Calculated properties

SiON wet-etch step in which F⁻ cleaves the Si-O bond of the model cluster Si(OSiH3)2(NH2)-OSiH3 in water, explicit solvation by 3 further H2O, 1 mol dm⁻³ etchant, by an associative mechanism by r²SCAN-D4/SMD//B3LYP-D4 (remark: this method missed its lab check; in ωB97M-V/SMD it lies below a neighboring minimum, so is no barrier from that side) → Gibbs free energy of the first transition state (Si-F bond formation) relative to the separated reactants at 25 °C 31.2 kJ mol⁻¹
gas-phase electron-impact dissociative ionization e + PtCl2 → PtCl⁺ + Cl + 2e by B2GP-PLYP-D3(BJ)//ωB97X-D3(BJ) (remark: not checked against measurements) → thermodynamic threshold energy at 0 K 13.03 eV
reaction of SiHF3 with H2O2 in water to give H2O and SiF3(OH), in pure water, 1 M undissociated molecules, continuum solvation only by DLPNO-CCSD(T)/CBS//B3LYP-D4 plus ωB97M-V/SMD solvation (remark: checked against only a few measurements) → Gibbs free energy change for the reaction at 25 °C -455.8 kJ mol⁻¹
wurtzite cadmium selenide, substitutional Sb on the Se site by r²SCAN+rVV10 with HSE06 band edges + a polaron self-interaction correction (remark: spin-orbit coupling matters here, and is left out; may be too deep; this method missed its lab check) → (0/-) acceptor level above the valence band 0.97 eV, (0/-) acceptor level below the conduction band 0.61 eV